Within HSE06, Mn2 N1 P1 Y1 in Cmcm is found to have a mean density of states in a window of roughly ±0.2 eV centred on E_F of 0.275 states/eV per atom, a spin polarization around the Fermi energy of 11.72 % and a largest atomic spin magnetic moment of 3.247 μ_B.
Within HSE06, neutral antisite Zr on the Pd sublattice (site 1 of 5) in Pd12 Ti3 Zr1 in P4/mmm (32-atom cell, chemical potentials of the pure elements) (remark: doubtful: it includes the strain energy of another functional's geometry) is found to have a formation energy E_f of 2.46 eV.
Ni2 Sc1 Zr1 in Fm3̄m was studied in GAM, where its min. optical phonon freq. at Γ (imag. as negative) equals 118.6 1/cm.
Within HISS, the (100) surface of Al6P5Sb in C2 (5.9 Å film) (remark: doubtful: it includes the strain energy of another functional's geometry) is found to have a γ_surf of 1.09 J/m².
The (110) facet of K1 Na1 Pd1 Se2 in Cmc2₁ (14.3 Å thick layer) was studied in WC (remark: doubtful: it includes the strain energy of another functional's geometry), where its γ_surf equals 0.86 J/m².
Within HLE16, Fe1 Na1 O8 Se2 in C2/m is found to have a calculated largest E_g near the Fermi energy of 0.944 eV and a calculated energy of the lowest unoccupied state relative to the highest occupied state of 0.944 eV.
Within MACE-MPA-0 (machine-learned potential), Au1 Pd1 V1 in I4mm is found to have an E_f of -0.13 eV/atom.
Within PBEsol+SOC, Mn substituting for Mg (next to 4 In and 8 Mg) in Mg6InAl in P4/mmm (1 in 24) (remark: doubtful) is found to have a net spin magnetization integrated over the cell of 3.252 μ_B.
Cu2 Ga2 S2 Se3 Zn1 in Cm was studied in mTASK, where its hole effective mass (harmonic mean over directions) equals 0.548 mₑ and its median photon energy of the optical transitions equals 6.404 eV.
A neutral Zr monovacancy in O4 V1 Zr1 in C2/m (36-atom simulation cell) was studied in PBE0, where its calculated largest E_g near the Fermi energy equals 3.063 eV, its calculated energy of the lowest unoccupied state relative to the highest occupied state equals 3.063 eV, its net spin magnetization integrated over the cell equals 2 μ_B and its largest atomic spin magnetic moment equals 0.782 μ_B.
Within PBEsol, a neutral Al monovacancy (site 2 of 3) in Al8 Co1 Hf2 in P4/mmm (33-atom simulation cell) is found to have a mean density of states in a window of roughly ±0.4 eV centred on E_F of 0.369 states/eV per atom.
Within HSE06, Al2 Sn1 Te1 in I4̄2d (remark: doubtful) is found to have a hole effective mass (harmonic mean over directions) of 0.215 mₑ.
Within HSE06, Li1 N4 Nb1 Sc2 in Fmm2 is found to have a hole effective mass (harmonic mean over directions) of 0.846 mₑ.
Within r2SCAN, a thin film exposing the (110) face of Ru2 Ti3 W1 (ca. 9 Å thick) is found to have a work function Φ of 4.63 eV.
Co2NiPd in Pmm2 was studied in PBEsol, where its mean density of states in a window of roughly ±0.4 eV centred on E_F equals 1.111 states/eV per atom, its spin polarization around the Fermi energy equals -70.26 %, its largest atomic spin magnetic moment equals 1.767 μ_B, its atomic orbital magnetic moment (most magnetic element) equals 0.074 μ_B and its enthalpy of mixing ΔH_mix from the P6̄m2 end members CoNi and CoPd equals 17.57 meV atom⁻¹.
Within r2SCAN, Pt incorporated on the Bi sublattice in tetradymite-type Bi₂Se₂Te (1 of 14 replaced) (remark: doubtful: it includes the strain energy of another functional's geometry) is found to have a substitution energy of 1.20 eV.